Simulation summary

| Crystal | System | Functional | Remark | ⁴⁷Ti quadrupolar coupling constant [MHz] | Spin density integrated over the atom's Voronoi cell [electrons] |
|---|---|---|---|---|---|
| anatase titanium(IV) oxide | Zn at the Ti position (Zn(Ti)), charge -1, spin 1/2, about C2v symmetry, nucleus: Ti with 6 O at 1.84 to 2.07 Å, 2.07 Å from the atom with the most spin, mean of 2 alike | r2SCAN on HSE06 geometries | this charge is never the stable one | 17.7 | -0.024 |